1. Li4IrO4 in I4/m, No. 87: DFT-PBEsol (remark: not the ground state) bulk elastic modulus 57 GPa
2. ordered Sc2Te2.75Se0.25 in C2, No. 5: MACE-MPA-0 (machine-learned potential) bulk elastic modulus 30 GPa
3. Cr2Pd2Ag3Au in Fmmm, No. 69: DFT-r2SCAN bulk elastic modulus 126 GPa
4. Co2Pt3 in Fmmm, No. 69: DFT-PBEsol (remark: doubtful: it relaxed to a cell whose proportions differ from the given one's by over 8%) bulk elastic modulus 260 GPa
5. Hf3Ta3W2C8 in P2/m: MACE-MPA-0 (machine-learned potential) bulk elastic modulus 343 GPa
6. Sc2As in P4/nmm, No. 129: MACE-MPA-0 (machine-learned potential) bulk elastic modulus 85 GPa
7. CsRb2Au3SbAs in R3m: PET-OMat-S (machine-learned potential) bulk elastic modulus 16 GPa
8. TaSe2 in C2/m: r²SCAN+D3(BJ) bulk elastic modulus 44 GPa; vs experiment: TaSe2 (phase not stated): bulk modulus 44 GPa